First-principles data

r2SCAN+rVV10 run on α-cristobalite SiO2(101) with 4.9 single silanols per nm², O atom (in ClH3MoO3; bonded to H and Mo; accepting an H bond from O; one of 2 alike) of the adsorbed product of the step O-MoCl2(OH)2* + H2O → O-MoCl(OH)3* + HCl (earlier: MoCl5 binds at O-H and loses Cl as HCl, then H2O replaces the grafted group's Cl with OH, releasing HCl (twice)), coverage 0.61 per nm² (remark: the product may have lower forms) finished: bonded O–H distance = 0.96 Å, bonded O–Mo distance = 1.94 Å, H···A hydrogen-bond length (accepted from O) = 1.68 Å, z − z(top heavy atom of the adsorbate-free surface) = 1.1 Å
r2SCAN+rVV10 run on hydroxylated α-Al2O3(0001), with 15.3 bridging OH per nm², surface O atom (bonded to H and 2 Al, and to Al of the adsorbate; level with the adsorbate-free surface's top heavy atom; one of 2 alike) beside the adsorbed product of the step O-H* + AlMe2Cl → O-AlMeCl* + CH4, coverage 0.73 per nm² (remark: the product may have lower forms) finished: bonded O–H distance = 0.97 Å, minimum O–Al bond length = 1.89 Å, d_max(O–Al) = 2.00 Å, bond length between surface O and adsorbate Al = 2.06 Å
r2SCAN+rVV10 run on amorphous InGaZnO4 with 6.9 OH per nm², surface O atom (bonded to H and Ga, and to W of the adsorbate; donating an H bond to O; 1.4 Å below the adsorbate-free surface's top heavy atom) beside the adsorbed product of the step O-H* + WF6 → O-WF5* + HF, coverage 0.86 per nm² (remark: one small patch, and a learned potential made the glass; the surface is metastable, as it has a lower form; the product may have lower forms) finished: bonded O–H distance = 0.97 Å, bonded O–Ga distance = 1.97 Å, bond length between surface O and adsorbate W = 2.05 Å, d(H···O) of the donated H-bond = 2.25 Å